Calculated properties

| formula | symmetry | method | result |
|---|---|---|---|
| RbNaZnS2 | C2/c | r2SCAN+rVV10 shifted to the HSE06 gap | refractive index at 589 nm (perpendicular to the bc plane) 2.01; refractive index at 589 nm (along b) 2.01; refractive index at 589 nm (along c) 2.10 |
| Mn2ScZrS6 | R3 | DFT-HSE06 | calculated band gap 0.00 eV |
| Th2Ni2Te | C2/m | DFT-r2SCAN | states at Fermi level with spin-orbit coupling 0.30 per eV per atom |
| BaSe3 | P21212 | r2SCAN+rVV10 | bulk over shear modulus 1.65; longitudinal sound speed 3.32 km/s; transverse sound speed 1.92 km/s; mean sound speed 2.13 km/s; Debye temperature 204 K; minimum lattice thermal conductivity 0.41 W/(m K) |